| formula | space group | method | result |
|---|---|---|---|
| KGaH4 | No. 62 | r2SCAN | E_form -0.26 eV atom⁻¹ |
| (111)-oriented YMn4Al8 surface | No. 139 | r2SCAN | surface energy 1.56 J/m^2 |
| Ag2MgGeS4 | No. 82 | r2SCAN+rVV10 | density ρ 4.15 g cm⁻³; energy above the lowest-energy combination of other phases 18 meV per atom; cohesive energy per atom 3.70 eV atom⁻¹ |
| TlYTe4 | P4/nbm | r2SCAN+rVV10 | magnetic moment per atom 0.00 Bohr magnetons per atom |